First-principles data

Q: What does r²SCAN+rVV10 give for orthorhombic Li4P4Sr3 (Immm)?
A: The shear modulus is 41 GPa and the Young's modulus is 97 GPa.

Task: estimate the hybrid DFT (HSE06) result for cubic Ba6S8Zr (Fm-3m).
Answer: theoretical smallest valence-to-conduction band separation at the same k-point 3.16 eV

Q: What does r²SCAN+rVV10 give for In3Te2 (R-3m)?
A: The shear modulus is 20 GPa and the Young's modulus is 51 GPa.

Q: What does r²SCAN+U give for NiTaO4 (I41md)?
A: The heat of formation is -2.21 eV/atom.